Calculated properties

Formula, Symmetry, Theory, Formation energy per atom [eV atom⁻¹], observed
TiFeAs, Pnma, r2SCAN, -0.67, -
Na2AgAs, Cmcm, r2SCAN+rVV10, -0.45, -
SnTe2S6, Pa-3, r2SCAN+rVV10, -0.03, -
MnNb2S4, Pnnm, r2SCAN+rVV10, -1.32, -
LiFe3CoSi5, Cm, r2SCAN, -0.18, -
HfFe2Si2, Pbcm, r2SCAN, -0.54, -
TlIF6, R-3m, r2SCAN, -1.71, -
Tl2BaHgF6, R-3, PBEsol, -2.21, -
VS, P-6m2, PBE, -0.90, "VS (phase not stated): formation enthalpy -188 kJ/mol, or -0.974 eV/atom (298 K)"
NaTlS, P4/nmm, r2SCAN+rVV10, -0.79, -
LiCoAs, P4/nmm, r2SCAN, -0.47, -
SiNF7, R3m, r2SCAN+rVV10, -2.12, -